crystal	system	theory	remark	result
gaseous Rh(EtCp)(cod)	name: (1,5-cyclooctadiene)(ethylcyclopentadienyl)rhodium	binary-encounter-Bethe (BEB) theory on Hartree-Fock orbitals with an ωB97M-V threshold	not checked against measurements; Hartree-Fock's electronic state may differ from DFT's	⟨σ_ion v⟩ for Maxwellian electrons at kT_e = 2 eV 1.7e-15 m³/s; ⟨σ_ion v⟩ for Maxwellian electrons at kT_e = 3 eV 1e-14 m³/s; ⟨σ_ion v⟩ for Maxwellian electrons at kT_e = 5 eV 5.8e-14 m³/s; ⟨σ_ion v⟩ for Maxwellian electrons at kT_e = 10 eV 2.8e-13 m³/s
amorphous InGaZnO4	Zn atom (bonded to 4 O; 3.46 Å from the defect) at an O vacancy (charge +2; the missing O was bonded to 2 Ga and 1 Zn; nearest metals Ga at 2.3 Å, Zn at 2.4 Å, Ga at 2.4 Å, Ga at 3.1 Å and In at 3.5 Å)	r²SCAN	not checked against measurements; a learned potential made the glass; without the cell's charged background, about 0.2 eV higher per unit of positive charge; with the core hole its sign may differ	Zn 1s binding energy shift in the initial-state approximation, relative to the Zn mean in the pristine film 0.27 eV; initial-state zinc 1s core-electron binding energy minus that of the same atom without the defect 0.26 eV
Mo(C₆H₆)₂* → Mo(C₆H₆)* + C₆H₆* on Mo(110)	-	harmonic transition-state theory on r²SCAN+rVV10//rev-vdW-DF2	the same calculation in rev-vdW-DF2 missed its lab check on barriers; the path may rise further; only an estimate, as no saddle converged	log10 k_fwd (s⁻¹) at 200 °C 11.3; log10 k_fwd (s⁻¹) at 300 °C 11.4; log10 k_fwd (s⁻¹) at 400 °C 11.5; common logarithm of the rate constant of the back reaction in s⁻¹ per site, at 300 °C and unit coverages -20.2; log10 of the probability of reaction per surface impingement from the gas at 300 °C 0.0
short-circuited TiN(001)/PbTiO₃(001)/TiN(001) heterostructure with PbTiO₃ in the tetragonal P4mm phase	16 cation planes thick, ending in TiO2 below and PbO above, rock-salt TiN strained to fit the film, abrupt single-domain model, polarized away from the top interface, planes counted from the interface that the polarization points away from	r²SCAN+rVV10	not checked against measurements; the electrode is strained by up to 8.1%	out-of-plane component of the cation–anion relative polar displacement for cation layer 7 0.44 angstrom; out-of-plane component of the cation–anion relative polar displacement for cation layer 8 0.32 angstrom; out-of-plane component of the cation–anion relative polar displacement for cation layer 9 0.41 angstrom; out-of-plane component of the cation–anion relative polar displacement for cation layer 10 0.30 angstrom; out-of-plane component of the cation–anion relative polar displacement for cation layer 11 0.38 angstrom; out-of-plane component of the cation–anion relative polar displacement for cation layer 12 0.27 angstrom
an isolated pair of neutral Kr and Zr atoms	lowest electronic state found, positive if the Zr end is positive	scalar-relativistic r²SCAN	-	net electric dipole at a pair distance of 0.7 Å -2.70 D; net electric dipole at a pair distance of 0.8 Å -2.90 D; net electric dipole at a pair distance of 0.9 Å -2.61 D; net electric dipole at a pair distance of 1 Å -1.50 D; net electric dipole at a pair distance of 1.1 Å -0.74 D; net electric dipole at a pair distance of 1.2 Å -0.79 D
slab of hexagonal wurtzite GaN(0001) in contact on both sides with the (0001) surface of short-circuited rhenium electrodes	8 cation planes thick, hcp Re strained to fit the film, abrupt single-domain model	PBEsol with a finer k-mesh on r²SCAN+rVV10 geometries	the same calculation in r2SCAN+rVV10 missed its lab check; a band edge may be pinned at the Fermi level; includes any change in the interface's bonding	change in electron barrier height on polarisation reversal (pointing away from the electrode minus towards it) -0.83 eV
isolated neutral Li–O atom pair	lowest electronic state obtained, classical binary collision, repulsive part of the potential only, lithium on oxygen at rest, incident energy in the lab frame	scalar-relativistic r²SCAN	not checked against measurements	nuclear contribution to the stopping cross section at 143 eV 48.6 eV Å²; nuclear contribution to the stopping cross section at 430 eV 63.8 eV Å²; nuclear contribution to the stopping cross section at 1434 eV 74.2 eV Å²; nuclear contribution to the stopping cross section at 4301 eV 64.3 eV Å²
polar orthorhombic (Pca21) ZrO2 with Gd on 3.12% of the cation sites, Sc on 3.12% of the cation sites and compensating vacancies on 1.56% of the O sites	stress-free, one quasi-random Zr30GdScO63 cell	HSE	not checked against measurements	B_VRH 204 GPa; arithmetic mean of the Voigt and Reuss shear moduli 100 GPa
N in place of one Si atom in the top plane of the Si-terminated MnP-type RhSi(011) surface	shortest axis b, longest axis c, nitrogen relaxes out of the lattice site	RPBE on rescaled rev-vdW-DF2 geometries	the same calculation in rev-vdW-DF2 missed its lab check on pure metals; metastable, as the impurity lies lower away from the site	substitution energy E_sub with NH₃ gas minus 3/2 H₂ as the N reservoir and solid Si as the Si reservoir 3.88 eV; energy of the impurity at this site relative to the same kind of site 4.2 Å deep (negative means more stable here) -1.04 eV
gaseous AlMe2(NEtMe)	name: (ethylmethylamido)dimethylaluminium	B2GP-PLYP-D3(BJ)//ωB97X-D3(BJ)	not checked against measurements; the ion is at best metastable	EA_adiab -0.25 eV; anion vertical detachment energy 0.41 eV
H-capped Si(110) with H bonded 1:1 to the top-layer Si atoms	surface Si atom (bonded to 3 Si, and to Mo of the adsorbate; level with the adsorbate-free surface's top heavy atom) beside the adsorbed product of the step Si-H* + MoO2Cl2 → Si-MoO2Cl* + HCl, 0.80 nm⁻² coverage	r²SCAN ΔSCF on r²SCAN+rVV10 geometries	its lab check passed, but had no case like this; the product may have lower forms	Si 2p3/2 core-level binding energy (CLBE, from the surface's pre-adsorption vacuum level, aligned to one measured peak) 103.96 eV; Si 2p3/2 core-level shift with respect to the substrate line 0.08 eV; initial-state term of ΔEB(Si 2p3/2) relative to the substrate line -0.02 eV; Si 2p3/2 XPS shift due to final-state effects, measured from the substrate's own peak 0.10 eV
•Si≡N3 defect near the interface of Si₃N₄ on polar-face Al₀.₂₅Ga₀.₇₅N	1.0 Å into the amorphous Si3N4 from interface 2, the N face, (000-1), of Al0.25Ga0.75N against Si3N4, total charge 0, reaction: Si• + H2 → Si-H + H	RPBE + transition-state theory with a kT/h prefactor	one path at one site in one model; not checked against measurements	log10 of the ZPE-corrected forward rate constant in s⁻¹ at 125 °C 6.7; log10 of the ZPE-corrected forward rate constant in s⁻¹ at 400 °C 9.5
amorphous In-Zn oxide (In:Zn = 5:1)	O atom (bonded to 3 In and 1 Zn; 3.21 Å from the defect) at an O vacancy holding one H (charge +1; as H on metal; the missing O was bonded to 4 In and 1 Zn; nearest metals Zn at 1.9 Å, In at 2.4 Å, In at 2.6 Å, In at 2.8 Å and In at 2.8 Å)	r²SCAN	such values missed their lab check; a learned potential made the glass	¹⁷O quadrupolar coupling constant C_Q -2.69 MHz; quadrupolar asymmetry 0.78
AlI* + H* → Al* + HI* on Al/Ir-terminated IrAl(110)	-	harmonic transition-state theory on RPBE//rev-vdW-DF2	probably too high; only an estimate, as no saddle converged	log10(kf/s⁻¹) at 200 °C, per site at unit coverages -11.8; log10(kf/s⁻¹) at 300 °C, per site at unit coverages -7.4; log10(kf/s⁻¹) at 400 °C, per site at unit coverages -4.2; common logarithm of the rate constant of the back reaction in s⁻¹ per site, at 300 °C and unit coverages 13.1
a single Mo adatom on Cu(100) with Ru in a quarter of its top layer	-	GGA-PBEsol	the same calculation in r2SCAN+rVV10 missed its lab check on metal adatoms; the added element's arrangement is assumed; one such structure, met by chance	E_ads relative to the isolated atom, incorporated or surface-restructured configuration -6.109 eV
wurtzite Al₀.₆₇Sc₀.₃₃N doped with 16.7% La on the cation sites	zero stress, one Al₂₄Sc₁₆La₈N₄₈ special quasirandom structure (SQS)	HSE	-	κ⊥ (static, perpendicular to c, fixed strain) 12.86; εzz (static, z ∥ c) at constant strain 16.27